Simulation summary

Calculations on a Ga atom (bonded to 4 O at 1.84 to 1.90 Å) in amorphous 3:1:1 indium-gallium-zinc oxide (pristine, quenched model 4) with r2SCAN (remark: such values missed their lab check; a learned potential made the glass) yield a gallium-71 quadrupolar coupling C_Q of -15.0 MHz and an EFG asymmetry parameter η of 0.55.
Calculations on a Ga atom (bonded to 4 O at 1.84 to 1.87 Å) in amorphous Ga2O3 (defect-free, quenched sample 3) with r²SCAN with semicore states (remark: such values missed their lab check; a learned potential made the glass; the sign means little, as η is near 1) yield a gallium-71 quadrupolar coupling C_Q of 10.9 MHz.
With r2SCAN, we obtain for a Ga atom (with a share of the trapped electrons; neighbours O at 1.85, 1.86 and 1.95 Å; nearest metal In at 2.62 Å; 1.54 Å from the defect) at an O vacancy (charge 0; the missing O was bonded to 2 In and 1 Ga; nearest metals Ga at 1.5 Å, In at 1.8 Å, In at 2.4 Å, Zn at 3.2 Å and Zn at 3.2 Å) in amorphous InGaZnO4 (cooled at 3 K/ps) (remark: such values missed their lab check; a learned potential made the glass) a gallium-71 quadrupolar coupling C_Q of 19.4 MHz and an EFG asymmetry parameter η of 0.71.
With LAK on r²SCAN geometries, we obtain for a Ga atom (bonded to 4 O; to 6 O without the defect; 2.14 Å from the defect) at an O vacancy holding one H (charge +1; as H on metal; the missing O was bonded to 2 In, 1 Ga and 1 Zn; nearest metals In at 2.1 Å, Ga at 2.1 Å, In at 2.2 Å, Zn at 2.4 Å and Zn at 3.4 Å) in amorphous 4:1:1 indium-gallium-zinc oxide (remark: such values missed their lab check; a learned potential made the glass) a gallium-71 quadrupolar coupling C_Q of -25.5 MHz.
With HSE06 on r²SCAN geometries, we obtain for a Ga atom (bonded to 4 O; 3.59 Å from the defect) at an O vacancy (charge +2; the missing O was bonded to 2 Ga and 1 Zn; nearest metals Zn at 1.9 Å, Ga at 2.2 Å, Zn at 2.5 Å, Zn at 2.6 Å and Ga at 2.9 Å) in amorphous 1:1:2 indium-gallium-zinc oxide (remark: such values missed their lab check; a learned potential made the glass; includes a lasting rearrangement of the glass) a gallium-71 quadrupolar coupling C_Q of 12.8 MHz.
With r2SCAN, we obtain for a Ga atom (bonded to 4 O; 2.44 Å from the defect) at interstitial H (charge -1; as a hydroxyl; nearest metals Ga at 2.4 Å, In at 2.4 Å, Ga at 2.4 Å, In at 2.7 Å and Ga at 2.7 Å) in a-In-Ga-O (cation ratio In:Ga = 2:1) (remark: such values missed their lab check; a learned potential made the glass; the structure isn't a minimum in HSE06; metals trap two of the electrons, and in HSE06 such forms are almost never as stable as charge +1) a gallium-71 quadrupolar coupling C_Q of 29.2 MHz and an EFG asymmetry parameter η of 0.64.
With LAK on r²SCAN geometries, we obtain for a Ga atom (bonded to 4 O; 3.88 Å from the defect) at an O vacancy holding one H (charge -1; as H on metal; the missing O was bonded to 3 In and 1 Ga; nearest metals In at 1.8 Å, In at 2.4 Å, Ga at 2.6 Å, In at 3.5 Å and In at 3.6 Å) in amorphous In-Ga-Zn oxide (In:Ga:Zn = 2:1:1) (remark: such values missed their lab check; a learned potential made the glass; it may ionize in a larger cell; metals trap two of the electrons, and in HSE06 such forms are almost never as stable as charge +1; includes a lasting rearrangement of the glass) a gallium-71 quadrupolar coupling C_Q of -18.4 MHz.
Calculations on a Ga atom (bonded to 4 O; 3.73 Å from the defect) at interstitial H (charge -1; as a hydroxyl; nearest metals Ga at 2.4 Å, In at 2.6 Å, Ga at 2.6 Å, In at 3.0 Å and Zn at 3.1 Å) in amorphous 2:3:1 indium-gallium-zinc oxide with LAK on r²SCAN geometries (remark: such values missed their lab check; a learned potential made the glass; metals trap two of the electrons, and in HSE06 such forms are almost never as stable as charge +1) yield a gallium-71 quadrupolar coupling C_Q of -15.0 MHz.